Computed values

Q: What does TASK on r2SCAN+rVV10 geometries give for 2H-MoSe2:Br (P63/mmc, [Br] = 6.7×10²⁰ cm⁻³, 2.08% of Se sites) (periodically doped bulk layered solid, neutral dopants, cell held at the pristine r2SCAN+rVV10 size and shape, no spin-orbit interaction) (remark: not checked against measurements; its carriers are neither clearly free nor bound; the conduction band edge is ill-defined)?
A: The majority-spin energy shift due to doping of the lowest-lying state of the split conduction band bottom is -0.254 eV, the spectral weight of the lowest CBM-derived majority-spin level is 20 %, the doping-induced shift of the second-lowest majority-spin CBM sublevel is -0.068 eV, the spectral weight of the second-lowest component of the split conduction band edge, spin majority is 21 %, the shift on doping of the third-lowest level of the split conduction band edge (majority spin) is -0.026 eV and the spectral weight of the third-lowest level into which the conduction band edge splits, majority spin is 40 %.